First-principles data

r²SCAN run on B₇FeHf₃ (Cmcm) finished: ΔHf = -0.84 eV/atom
r²SCAN+rVV10 run on C7H3N3O4 (Pbcn) finished: avg. Bader charge (C) = 0.26 e, avg. Bader charge (H) = 0.16 e, avg. Bader charge (O) = -0.47 e, avg. Bader charge (N) = -0.14 e
r²SCAN run on CuScSeSnTe₂ (Cmcm) finished: hole effective mass along c = 0.42 m_0, hole effective mass along the b axis = 0.58 m_0, m*h,a = 0.73 m_0
r²SCAN shifted to the HSE06 gap run on LiNa₃Np₂O₆ (P1̄) finished: direct absorption onset at α = 1 μm⁻¹ = 3.32 eV, computed absorption onset relative to the band gap = 0.03 eV, direct absorption onset at α = 10 μm⁻¹ = 3.39 eV, absorption coefficient at 589 nm from direct transitions = 0.00 per μm, ideal solar conversion efficiency of a 0.5 micron thick PV cell without phonon-assisted absorption = 2.2 %
r²SCAN run on CoNi₂Pt₆ (P1̄) finished: ωp = 4.51 eV, root mean square (RMS) electron velocity on the Fermi surface = 3.42 ×10⁵ m/s, electrical resistivity times electron MFP = 10.0 ×10⁻¹⁶ Ω m², minimum plasma energy ħω_p = 4.16 eV, highest plasma frequency ωp in any direction = 4.86 eV, best-axis ρλ = 9.09 ×10⁻¹⁶ Ω m²
r²SCAN run on ZrNb2Al (P4/mmm) finished: unscreened plasma energy of the conduction electrons = 4.38 eV, lowest principal unscreened plasma frequency = 3.88 eV, lowest bulk plasmon energy = 17.91 eV, quasi-static Q_LSPR (−ε1/ε2) at 633 nm = 0.00, solar energy absorption of an opaque layer = 38 %, daylight transmittance of a 10 nm film = 16 %
r²SCAN+rVV10 run on AuGeSb₂ (I4̄2d) finished: real relative permittivity (n² − k²) at 633 nm = 2.0, Im(ε) at 633 nm = 13
r²SCAN+rVV10 run on C8H2Mn2O6 (R-3) finished: rigidity modulus = 5.6 GPa, Young's modulus E = 15.5 GPa, Poisson ratio = 0.39, theoretical density = 1.09 g/cc, bulk modulus (K) = 22.1 GPa, universal elastic anisotropy index = 17
HSE06 run on Ge₂Sn₃Te₆ (R3̄m) finished: computed bandgap energy = 0.00 eV
r²SCAN+rVV10 run on Bi₂Pb₅Se₈ (P3̄m1) finished: Se 4p orbital occupancy per atom = 4.6, Se 4p-band center vs. VBM (occupied states) = -2.48 eV
r²SCAN run on Y3GaO6 (Cmc21) finished: C44 = 60.8 GPa, C55 = 54.0 GPa, C66 = 50.3 GPa
r²SCAN+U run on Ba₃CrO₉Zr₂ (C2/m) finished: magnetic moment per atom = 0.00 Bohr magnetons per atom
r²SCAN run on TiTaMo (C2/m) finished: unscreened plasma energy of the conduction electrons = 4.14 eV, lowest principal unscreened plasma frequency = 3.79 eV, lowest bulk plasmon energy = 10.32 eV, quasi-static Q_LSPR (−ε1/ε2) at 633 nm = 0.04, solar energy absorption of an opaque layer = 37 %, daylight transmittance of a 10 nm film = 20 %
r²SCAN run on HfSbV (I4/mmm) finished: Sb 5p orbital occupancy per atom = 3.7, normalized first moment of the occupied Sb 5p projected density of states about EF = -4.28 eV
r²SCAN+U+rVV10 run on Cl₆CrIn₂Na (P2₁/c) finished: average Bader volume of Na = 8.6 Å3, average Bader volume of In = 29.4 Å3, average Bader volume of Cr = 9.0 Å3, average Bader volume of Cl = 28.5 Å3
r²SCAN run on Os₃Sc₂Si₃Zr (Amm2) finished: Os–Si nearest-neighbor distance = 2.43 Å, Sc–Si nearest-neighbor distance = 2.69 Å, Zr–Si nearest-neighbor distance = 2.72 Å
HSE06 run on Cl₂SSn₂ (P2₁/m) finished: computed lowest direct bandgap = 2.32 eV, computed energy gap including spin-orbit interaction = 2.05 eV, computed smallest same-k valence-to-conduction gap with SOC = 2.29 eV
r²SCAN run on O₇SnTiY₂ (Imma) finished: hole effective mass along c = 1.1 m_0, hole effective mass along the b axis = 1.2 m_0, m*h,a = 1.6 m_0
r²SCAN+rVV10 run on AgTe (C2/m) finished: bulk modulus = 40 GPa
r²SCAN run on CuNa₅O₂S (P4/mmm) finished: basal-plane hole effective mass = 11 m_0, hole effective mass along c = 4.6 m_0
r²SCAN run on In₂Pd (Fm3̄m) finished: perceptual lightness L* = 81, color coordinate a* = 14, CIELAB b* = -7, C*ab = 16
r²SCAN run on AgPd₄Sn₃Sr₂ (P4̄m2) finished: computed energy gap including spin-orbit interaction = 0.00 eV
r²SCAN+rVV10 run on As₅Ba₈H (I4̄) finished: electron band mass = 1.70 m_0
r²SCAN run on Pt₄Y (Imma) finished: computed bandgap energy = 0.00 eV